Simulation summary

| formula | space group | system | theory | result |
|---|---|---|---|---|
| Dy3Au3Sb4 | I-43d | 121Sb Mössbauer effect | r²SCAN | isomer shift against InSb (Sb) 0.48 mm/s; quadrupole coupling (Sb) 9.71 mm/s; field gradient Vzz (Sb) -22.1 ×10²¹ V/m²; field gradient's asymmetry (Sb) 0.00 |
| Ca3ZnIn12 | P4/mmm | - | r²SCAN | absorption of a small sphere in water (400 to 700 nm) 7.8 μm²/μm³; absorption of a small sphere in water (700 to 1350 nm) 1.5 μm²/μm³ |
| Ca3Ni2Ga3 | Cmcm | - | r²SCAN | shear modulus 24.6 GPa; Young's modulus 64.4 GPa; Poisson ratio 0.31; density 4.49 g/cm³; hydrostatic bulk modulus 55.6 GPa; universal anisotropy index 0.58 |
| Rb2KCrH6 | Fm-3m | - | r²SCAN | electrons per atom (filled shells, Rb 4p) 6.0; band centre from the valence band top (filled shells, Rb 4p) -10.39 eV; electrons per atom (filled shells, K 3p) 6.0; band centre from the valence band top (filled shells, K 3p) -13.44 eV; electrons per atom (filled shells, Cr 3d) 4.8; band centre from the valence band top (filled shells, Cr 3d) -0.59 eV |
| Na5NiO2S | P4/mmm | - | r2SCAN with spin–orbit coupling | orbital moments (spins along b, Ni) 0.046 μB; orbital moments (spins along a, Ni) 0.058 μB |
| Mn3SnGe2 | P6/mmm | - | r²SCAN | states at Fermi level with spin-orbit coupling 0.44 per eV per atom |
| Na4CuPoO6 | C2/c | - | r²SCAN | energy above hull 0.0 meV/atom; cohesive energy 3.67 eV/atom; density 5.16 g/cm³; formation energy with spin-orbit coupling -1.332 eV/atom |
| Ba3ZrS5 | I4/mcm | - | r2SCAN+rVV10 | volume 28.5 Å³ per atom |
| CaLaCu4Si2 | P-6m2 | - | r²SCAN | bulk modulus 79 GPa |
| La3YAu2 | Pmc21 | - | r²SCAN | states at the Fermi level per eV per atom of its element (La 5d) 0.87; states at the Fermi level per eV per atom of its element (La 4f) 0.12; states at the Fermi level per eV per atom of its element (Y 4d) 0.88; states at the Fermi level per eV per atom of its element (Au 5d) 0.072 |
| LiScS2 | R-3m | - | r²SCAN | electron mass (in the ab plane) 0.55 m_e; electron mass (along c) 0.81 m_e |
| TlCrTe2 | P-3m1 | - | r2SCAN+rVV10 | resistivity times mean free path along worst axis 188 ×10⁻¹⁶ Ω m² |
| CoMn3N4 | I-42m | - | r²SCAN | states at the Fermi level 0.43 per eV per atom |
| Nb12In3Al | Pmmm | - | r²SCAN | width of hyperbolic range 0.00 eV; mean interband ε2 from 800 to 2500 nm 45 |
| SrPd2As2 | P4/nmm | - | r²SCAN | field gradient Vzz (Sr) 0.14 ×10²¹ V/m²; field gradient's asymmetry (Sr) 0.00; quadrupole coupling size (Sr) 1.06 MHz; highest NQR line (Sr) 0.177 MHz |
| C16H10BrF3N2O | P-1 | - | HSE | calculated least direct gap 4.20 eV; calculated band gap with spin-orbit coupling 4.15 eV |
| Ag2PdSnF8 | P-1 | - | r²SCAN | bulk over shear modulus 4.00; longitudinal sound speed 2.84 km/s; transverse sound speed 1.23 km/s; mean sound speed 1.39 km/s; Debye temperature 167 K; minimum lattice thermal conductivity 0.48 W/(m K) |
| Mo2Mn3Si | P63/mmc | - | r²SCAN | mean Bader basin volume (Mo) 15.3 Å³; mean Bader basin volume (Mn) 11.1 Å³; mean Bader basin volume (Si) 13.9 Å³ |
| Cs2Pb2PaS6 | C2/m | - | r2SCAN+rVV10 | states at the Fermi level per eV per atom of its element (Pb 6s) 0.53; states at the Fermi level per eV per atom of its element (Pb 6p) 0.024; states at the Fermi level per eV per atom of its element (Pa 6d) 0.21; states at the Fermi level per eV per atom of its element (Pa 5f) 0.63; states at the Fermi level per eV per atom of its element (S 3p) 0.54 |
| SbSeBr | Pnma | - | r2SCAN+rVV10 | field gradient Vzz (Sb) -18.5 ×10²¹ V/m²; field gradient's asymmetry (Sb) 0.17; quadrupole coupling size (Sb) 243 MHz; highest NQR line (Sb) 72.3 MHz; field gradient Vzz (Se) 10.7 ×10²¹ V/m²; field gradient's asymmetry (Se) 0.69 |
| MgVP4O12 | C2/c | - | r2SCAN+U shifted to the HSE06 gap | refractive index at long wavelengths 1.61; electronic permittivity 2.60; refractive index at 589 nm 1.62; birefringence at long wavelengths 0.031; birefringence at 589 nm 0.033; Abbe number 73 |
| AgC2N3 | Pnma | - | r2SCAN+rVV10 | hole mass (along a) 1.4 m_e; hole mass (along c) 3.9 m_e; hole mass (along b) 5.6 m_e |
| Ba4BiSe2 | I41/amd | - | r2SCAN+rVV10 | states at the Fermi level per eV per atom of its element (Ba 5d) 0.60; states at the Fermi level per eV per atom of its element (Bi 6s) 0.004; states at the Fermi level per eV per atom of its element (Bi 6p) 0.029; states at the Fermi level per eV per atom of its element (Se 4p) 0.024 |
| In2HfBr5Cl | I4mm | - | r2SCAN+rVV10 | nearest neighbours (Hf–Cl) 2.41 Å; nearest neighbours (Hf–Br) 2.60 Å; nearest neighbours (In–Br) 3.38 Å |